DFT results

crystal, space group, method, remark, energy of mixing from K3GeSe3 and K3PbSe3 in the C2/m structure [meV/atom]
K6PbGeSe6, Cm, HSE06 hybrid DFT, doubtful: it includes the strain energy of another functional's geometry, -2.413